When a freestanding 1.41 nm (112) film of tetragonal Al3Hf (I4/mmm) (D022 structure, 6 atomic layers, 300 K, current along [1-10]) is calculated with PBEsol + non-self-consistent spin-orbit coupling on rescaled r²SCAN geometries (remark: not checked against measurements), the G_ball/W is 6.01 G₀/nm, the ballistic conductance per unit cross-sectional area is 0.331 ×10¹⁵ S/m², the ballistic G/A as a fraction of the bulk value is 0.725 and the fraction of bulk conductivity at the same constant scattering time is 0.340. We ran RPBE//rev-vdW-DF2 on the reaction CH3OH* → CH2OH* + H* on Ru(0001) precovered with 2.5 acac per nm² (1.59 nm² cell, acac: acetylacetonate) (remark: not checked against measurements) and found that its surface reaction energy ΔE, each adsorbate in its own cell is -0.63 eV. We ran RPBE on r²SCAN+rVV10 geometries on single V atom on freestanding GaS monolayer with one S vacancy in the top S layer (remark: not checked against measurements) and found that its trans-sheet penetration energy barrier measured from the deepest adsorption or binding site is 2.80 eV. When Ti-doped polar orthorhombic Hf0.75Zr0.25O2 (Pca2₁) with Ti on 6.25% of cation sites (stress-free, one quasi-random Hf23Zr7Ti2O64 cell, uniform polarization reversal with oxygen crossing the cation planes, through Pbcm) is calculated with r²SCAN+rVV10 (remark: not checked against measurements), the polarization switching barrier is 144.2 meV per formula unit, the total energy change on polarization reversal with the dopant configuration frozen is -0.3 meV per formula unit and the P_s = ΔP/2 along the c axis is 68.4 μC/cm2. When InMe3 adsorbed on hydroxylated α-Al2O3(0001), with 5.1 terminal OH and 5.1 bridging OH per nm² (coverage 0.73 per nm², intact) is calculated with rev-vdW-DF2//r²SCAN+rVV10 (remark: not checked against measurements; partly dissociated, with a bond stretched by over 18%; a bond of the surface opens), the adsorption energy, negative when adsorption is favourable is -0.87 eV. When an interstitial chromium atom (Cr(i)) in rocksalt lead(II) selenide (Fm-3m) (in the growth that favours it most, with chemical potentials relative to the elements of -0.17 eV for Cr) is calculated with r²SCAN+rVV10 with HSE06 band edges (remark: a lower state may be missing; not checked against measurements), the ΔE_f(q = +3) with the Fermi energy at the VBM is 0.66 eV, the ΔE_f(q = +2) with the Fermi energy at the VBM is 0.58 eV, the ΔE_f(q = +1) with the Fermi energy at the VBM is 0.77 eV and the ΔH_f (E_F = E_VBM + E_g/2) is 1.13 eV. When a manganese substitutional (Mn(Ge)) in germanium-I (at the measured lattice, charge -1, spin 2, about Cs symmetry, nucleus: Ge with 3 Ge at 2.43 to 2.44 Å and 1 Mn at 2.46 Å, 2.46 Å from the atom with the most spin) is calculated with DD-PBE0 on HSE06 geometries (remark: the isotropic part lacks core polarization), the isotropic ⁷³Ge hyperfine constant is 1.11 MHz and the b(⁷³Ge) (hyperfine tensor with A∥ = a + 2b) is 0.23 MHz. We ran B3LYP-D4/C-PCM with no outer waters on [Ti(C6H6O7)(OH)(H2O)2]⁺ dissolved in water (distorted octahedral, singlet, ligand bound by 1 alcohol O and 2 carboxyl O, protonated at carboxyl O ×2; ligand, in any protonation state: citrate) and found that its oxygen–hydrogen bond length for the most positive hydrogen is 0.972 Å, its zero point energy E_ZP is 507.0 kJ/mol and its coordination number of the Ti center is 6. When an O atom (bonded to 2 In, 1 Ga and 1 Zn; 2.34 Å from the defect) at interstitial H (charge +1; as a hydroxyl; nearest metals Zn at 2.3 Å, Ga at 2.5 Å, Zn at 2.5 Å, In at 2.7 Å and Ga at 2.9 Å) in amorphous In-Ga-Zn-O (In:Ga:Zn = 2:1:2) is calculated with LAK on r²SCAN geometries (remark: such values missed their lab check; a learned potential made the glass), the nuclear quadrupole coupling constant C_Q of ¹⁷O is 2.06 MHz. We ran HSE06 on an interstitial arsenic atom (As(i)) in cubic ordered ZnSe0.25S0.75 (P-43m) (an ordered alloy, with the pure elements as reservoirs) (remark: a lower state may be missing; the guest may have taken a host atom's site; not checked against measurements) and found that its ΔE_f(q = +3) with the Fermi energy at the VBM is 1.25 eV. When a Zn atom (bonded to 4 O; 2.62 Å from the defect) at interstitial H (charge -1; as a hydroxyl; nearest metals Zn at 2.6 Å, Zn at 2.6 Å, Zn at 2.6 Å, Ga at 2.6 Å and Zn at 2.8 Å) in amorphous In-Ga-Zn-O (In:Ga:Zn = 1:3:6) is calculated with HSE06 on r²SCAN geometries (remark: such values missed their lab check; a learned potential made the glass; it may ionize in a larger cell; metals trap two of the electrons, and in HSE06 such forms are almost never as stable as charge +1; includes a lasting rearrangement of the glass), the zinc-67 quadrupolar coupling C_Q is -20.0 MHz. When a shorted capacitor of polar (Pca21) Hf0.5Zr0.5O2 (001) between Mo(110) electrodes (8 cation planes thick, ordered alloy, bcc Mo strained to fit the film, abrupt single-domain model, polarization counted from cubic fluorite, with 1/2 O removed and 1/2 F added for each outermost cation at its top interface, at the bottom electrode) is calculated with PBEsol on r²SCAN+rVV10 geometries (remark: the same calculation in r2SCAN+rVV10 missed its lab check; includes any change in the interface's bonding), the switching-induced shift of the electron injection barrier (P away from minus toward the electrode) is 0.04 eV. When the titanium-gallium pair (Ti(Hf)–Ga(Hf)) in ordered Hf0.5Zr0.5O2 (Pc) (polar orthorhombic phase, Hf and Zr in alternate (001) planes, charge 0, spin 1/2, about C1 symmetry, nucleus: Ti with 7 O at 1.85 to 2.38 Å, part of the defect, 1.85 Å from the atom with the most spin) is calculated with r²SCAN on HSE06 geometries (remark: a lower, rearranged state exists), the N↑ − N↓ in the atom's Voronoi cell is -0.030 electrons. When the etch step *Al + *NH + HF(g) + HF(g) → *Al-F + *NH-H + HF(g) (HF splitting its H-F bond over Al and NH, with a second HF as the proton's relay) on AlN(10-10) with each topmost Al capped by one OH and each topmost N by one H (0.93 nm² cell) is calculated with r²SCAN+rVV10 (remark: other bonds change too; the saddle covers only a later part of the step; the surface is metastable, as it has a lower form), the Al-F distance at the transition state (a bond that the reaction forms) is 2.61 Å, the F-H distance at the transition state (a bond that the reaction forms) is 1.12 Å, the N-H distance at the transition state (a bond that the reaction forms) is 1.02 Å, the F-H distance at the TS (shorter of the two bonds cleaved) is 1.17 Å and the transition-state F-H bond length, longer of the two bonds broken is 1.97 Å. We ran rev-vdW-DF2 on an ordered monolayer of the sulfonic acid C10H5F17O3S (R-SO3H → RSO3* + ½ H2, R = 1H,1H,2H,2H-perfluorodecyl) on bare TiN(100) (2.8 molecules per nm², 1 per cell) (remark: not checked against measurements) and found that its grafting energy per molecule from the vapour onto the ungrafted surface (favourable when negative) is -3.37 eV, its grafting energy per unit area from the vapour onto the ungrafted surface (negative = favourable) is -9.4 eV/nm² and its bare-surface work function Φ_0 is 3.20 eV. We ran r²SCAN+rVV10 on the etch step (*Ge)GeCl3 + H(g) → *Ge• + GeHCl3(g) (H• breaking the last Ge-Ge back bond; once the site has reacted with 2 Cl2) on Cl/Si0.5Ge0.5(100)-(2×1) at a coverage of one Cl on each dimer atom (at a site with one Ge that starts bonded to Cl at 2.17, Cl at 2.17, Cl at 2.19 and Ge at 2.57 Å, whose 2.57 Å bond breaks, 1.22 nm² cell) (remark: this method missed its lab check on barriers; a lower path may exist; includes the strain of a crowded layer; one random arrangement of the alloy; semilocal DFT tends to lower or remove radicals' barriers) and found that its energy barrier from the adsorbed reactants to the transition state is 0.25 eV, its energy of the transition state with respect to the infinitely separated reactants is 0.19 eV and its overall energy barrier (largest increase from any state to a subsequent one, including desorption) is 0.35 eV. We ran rev-vdW-DF2//r²SCAN+rVV10 on the reaction ZrH3* + F* → Zr vacancy + ZrH3F(g) at a top Zr atom (originally bonded to 6 F) on (-111) surface of β-ZrF4 (1.80 nm² cell) (remark: not checked against measurements) and found that its desorption energy (E_des) of the etch product is 2.90 eV. When the zirconium-sulfur pair (Zr(Si)–S(O)) in α-quartz silicon dioxide (P3221) (charge +3, C1 symmetry, atom: the defect's S, with 1 O and 1 Si as neighbours) is calculated with r2SCAN, the largest principal self-force constant with all other atoms frozen is 34.2 eV/Å², the on-site force constant along the intermediate principal axis (all other atoms fixed) is 12.5 eV/Å² and the on-site IFC (softest axis, other atoms fixed) is 3.46 eV/Å². We ran PBEsol on r²SCAN geometries on the B knock-on in cubic boron nitride (BN) (F-43m) (bonded to 4 N, 184-atom cell at 0 K, kicked about 3° off [-1-1-1], 68° from pointing at a bonded neighbour, on a line that passes 0.2 Å from the N atom 4.7 Å ahead, one trajectory after a recoil of 61.6 eV) (remark: not checked against measurements) and found that its total formation energy of the relaxed residual defects is 14.06 eV. We ran r²SCAN+rVV10 on rev-vdW-DF2 geometries on an ordered monolayer of the silanetriol C12H28O3Si (O-H* + R-Si(OH)3 → O-Si(OH)2R* + H2O, R = dodecyl) on hydroxylated monoclinic HfO2(001) with 7.6 bridging OH per nm² (3.79 molecules per nm², 1 per cell) (remark: not checked against measurements; the silanes aren't cross-linked) and found that its grafting energy per molecule from the vapour onto the ungrafted surface (favourable when negative) is -2.14 eV. When GaSb (F-43m) with Se on 1.56% of the Sb sites (2.7×10²⁰ cm⁻³) (periodic array of neutral dopants, at the undoped r2SCAN+rVV10 lattice, no spin-orbit coupling) is calculated with TASK on r²SCAN geometries (remark: not checked against measurements), the energy of the L-point electron valley measured from the conduction-band edge, without doping is 0.217 eV, the doping-induced shift of the L valley relative to the conduction band edge is 0.207 eV, the E_Δ − E_CBM (undoped, valley at k = 0.81 k_X) is 0.670 eV and the dopant-induced change in the offset from the band edge of the conduction valley at 0.81 of the Γ–X line is 0.245 eV. We ran HSE06 on the vacancy-zinc pair (V(As)–Zn(Ga)) in zincblende gallium(III) arsenide (F-43m) (charge +1, spin 1/2, about Cs symmetry, nucleus: As with 4 Ga at 2.45 to 2.46 Å, 6.19 Å from the atom with the most spin) (remark: this charge is never the stable one; the sign means little, as η is near 1) and found that its C_Q(⁷⁵As) is -4.08 MHz and its η_EFG is 0.92. We ran transition-state theory on r²SCAN+rVV10 on a single Ni adatom on Al(110) (remark: this method missed its lab check on barriers; the adatom is metastable, as it's lower once it enters or rearranges the surface) and found that its hop frequency per pathway in the second easiest direction at 25 °C is 1.1e-14 s⁻¹, its hop frequency per pathway in the second easiest direction at 100 °C is 2.2e-09 s⁻¹, its hop frequency per pathway in the second easiest direction at 250 °C is 0.0026 s⁻¹ and its hop frequency per pathway in the second easiest direction at 400 °C is 6.2 s⁻¹. When a beryllium dopant on a gallium site (Be(Ga)) in zincblende gallium antimonide (charge -1, atom: Ga with 4 Sb at 2.65 to 2.67 Å, 4.3 Å from the defect) is calculated with PBEsol ΔSCF on r²SCAN geometries (remark: such values missed their lab check, which had only other elements; one k-point can split like atoms by about 0.3 eV), the Ga 2p core-electron binding energy shift (ΔCEBE) relative to the pristine lattice is -0.20 eV.